Simulation summary

We ran r²SCAN on a Pb-on-Hf substitution (Pb_Hf) in monoclinic HfO2 [P21/c] (M_tot = 1 μ_B at q = -1, M_tot = 0 μ_B at q = -2) (remark: one charge is never the lowest (negative U); such energies were too low in their lab check) and found that its vertical luminescence energy for conduction-band electron capture, initial defect charge -1 is 1.26 eV and its vertical defect-to-conduction-band transition energy, initial charge -2 is 3.13 eV.